(11-1)-oriented CaIrO4 surface (P21), terminated by O over O, O and Ca and, on the other side, terminated by O over O, O and O by DFT-r2SCAN -> averaged surface energy E_surf 0.78 J m-2, isotropic part of the mean tensile surface stress 1.2 N/m
(110)-oriented anti-Th3P4-type Tb4Bi3 surface, terminated by Bi over Tb and, on the other side, terminated by Tb over Bi by r2SCAN+rVV10 -> averaged surface energy E_surf 1.09 J m-2, isotropic part of the mean tensile surface stress 0.6 N/m